Simulation summary

An I atom (bonded to Si, and to Al of the surface) of intact adsorbed SiH2I2 on clean α-Al2O3(0001) (adsorbed at an areal density of 0.73/nm²) was studied in HSE06 ΔSCF on r2SCAN+rVV10 geometries (remark: not checked against measurements; at best metastable, as a reacted form is lower), where its core-level I 3d5/2 binding-energy shift (relative to I bonded to Si in gaseous SiH2I2) equals -1.04 eV.
An I atom (bonded to Si of the surface) of reacted HfI4 (split into HfI3 (on O) and I (on Si)) on amorphous SiO2 with a surface Si-CH3 density of 4.1 nm⁻² (adsorbed at an areal density of 0.69/nm²) was studied in r2SCAN ΔSCF on r2SCAN+rVV10 geometries (remark: not checked against measurements; one small patch, and a learned potential made the glass; other products may be lower), where its core-level I 3d5/2 binding-energy shift (relative to I bonded to Hf in gaseous HfI4) equals -1.34 eV, its initial-state part of the I 3d5/2 shift (relative to I bonded to Hf in gaseous HfI4) equals -0.92 eV and its final-state (screening) part of the I 3d5/2 shift (relative to I bonded to Hf in gaseous HfI4) equals -0.42 eV.
Within PBEsol ΔSCF on r2SCAN+rVV10 geometries, an I atom (bonded to Si) of intact adsorbed SiH2I2 on β-Si3N4(0001) surface with 6.0 NH2 and 6.0 NH groups per nm² (adsorbed at an areal density of 0.67/nm²) (remark: not checked against measurements) is found to have a core-level I 3d5/2 binding-energy shift (relative to I bonded to Si in gaseous SiH2I2) of -2.75 eV.
An I atom (bonded to Zr, and to Cu of the surface; one of 2 alike) of intact adsorbed ZrI4 on bare Cu(111) (coverage 1.14 per nm²) was studied in PBEsol ΔSCF on r2SCAN+rVV10 geometries (remark: not checked against measurements), where its core-level I 3d5/2 binding-energy shift (relative to I bonded to Zr in gaseous ZrI4, after adding the adsorbate-free surface's work function) equals -1.67 eV.